| crystal | system | functional | remark | result |
|---|---|---|---|---|
| clean (0001)-oriented α-Al2O3 surface | surface Al atom (bonded to 3 O, and to Cl of the adsorbate; 0.2 Å above the adsorbate-free surface's top heavy atom; one of 3 alike) beside reacted SiHCl3 (split into Cl2HSi (on Al and O) and Cl (on Al)), surface coverage 0.73 nm⁻² | HSE06 ΔSCF on r2SCAN+rVV10 geometries | its lab check passed, but had no case like this; other products may be lower | aluminum 2p3/2 core-electron binding energy shift (ΔCEBE) from the same level in the substrate 0.33 eV |
| clean (110)-oriented NiAl surface | surface Al atom (bonded to 6 Ni and 4 Al, and to O of the adsorbate; 0.1 Å above the adsorbate-free surface's top heavy atom) beside intact adsorbed H2O, surface coverage 1.08 nm⁻² | PBEsol ΔSCF on r2SCAN+rVV10 geometries | its lab check passed, but had no case like this | aluminum 2p3/2 core-electron binding energy shift (ΔCEBE) from the same level in the substrate 0.42 eV |
| clean (10-10)-oriented AlN surface | surface Al atom (bonded to 3 N, and to F of the adsorbate; 0.2 Å above the adsorbate-free surface's top heavy atom) beside reacted NF3 (split into N (on N) and 3 × F (on Al)), surface coverage 1.08 nm⁻² | PBEsol ΔSCF on r2SCAN+rVV10 geometries | its lab check passed, but had no case like this; other products may be lower | aluminum 2p3/2 core-electron binding energy shift (ΔCEBE) from the same level in the substrate -0.21 eV |
| clean (110)-oriented RuAl surface | surface Al atom (bonded to 6 Ru and 4 Al, and to Pt of the adsorbate; 0.2 Å below the adsorbate-free surface's top heavy atom; one of 2 alike) beside intact adsorbed Pt(MeCp)Me3, surface coverage 1.00 nm⁻² | PBEsol ΔSCF on r2SCAN+rVV10 geometries | its lab check passed, but had no case like this; partly dissociated, with a bond stretched by over 18%; at best metastable, as a reacted form is lower | aluminum 2p3/2 core-electron binding energy shift (ΔCEBE) from the same level in the substrate 0.18 eV |
| α-cristobalite SiO2(101) slab with single (Q3) silanols at a coverage of 4.9 nm⁻² | Al atom (bonded to F and 2 C, and to O of the surface) of intact adsorbed AlMe2F, surface coverage 0.61 nm⁻² | PBEsol ΔSCF on r2SCAN+rVV10 geometries | not checked against measurements | core-level Al 2p3/2 binding-energy shift (relative to Al bonded to F and 2 C in gaseous AlMe2F) -1.21 eV |